Calculated properties

Crystal	Symmetry	Method	Result
Ca₂Pd₁₂Cd₂BN	#115	r2SCAN meta-GGA	modulus of rigidity 46 GPa; tensile modulus 124 GPa
HfSnO4	C2/c	r2SCAN meta-GGA	ε_elec from r2SCAN 4.53
SrY₂Te₃	#194	r2SCAN meta-GGA	modulus of rigidity 21 GPa; tensile modulus 56 GPa
RbK₂Au₃P₂	#166	r²SCAN+rVV10	calculated E_g 1.3 eV